Simulation summary

rhombohedral Ba13La2Ti16O48 [R3m, no. 160] / r2SCAN / static dielectric constant ε0: 64.1
Tc2GaAlSi2 [C2] / HSEsol / static dielectric constant ε0: 51.0
Zr3SeS5 [Pnma] / r2SCAN+rVV10 / static dielectric constant ε0: 32.0
wurtzite AlN / r2SCAN / static dielectric constant ε0: 8.2 [experiment: static permittivity 9.14 (wurtzite, average)]
triclinic Li15Cu9Ti8Ge4O36 [P-1, no. 2] / r2SCAN+U / static dielectric constant ε0: 17.8
tetragonal Li6Cd5SnSb4 [I-4, no. 82] / r2SCAN+rVV10 / static dielectric constant ε0: 23.1
rhombohedral TlInS2 [R-3m, no. 166] / r2SCAN / static dielectric constant ε0: 40.3 [experiment: TlInS2 (C2/c): static permittivity 16 (single crystal, along c, approximate, weakly dependent on temperature and frequency)]
tetragonal CsBa2GeO4F [I4/mcm, no. 140] / r2SCAN / static dielectric constant ε0: 12.7